α-Al2O3 in R-3c, interstitial N, charge +1, spin 1, about C1 symmetry, nucleus: Al with 5 O at 1.78 to 2.00 Å and 1 N at 1.90 Å, 1.9 Å from the atom with the most spin by DFT-HSE06 (remark: a lower, rearranged state exists; the ground state is unsure; the isotropic part lacks core polarization) → principal ²⁷Al hyperfine value (smallest in size) 18.2 MHz, principal ²⁷Al hyperfine value (middle in size) 18.5 MHz, principal ²⁷Al hyperfine value (largest in size) 33.4 MHz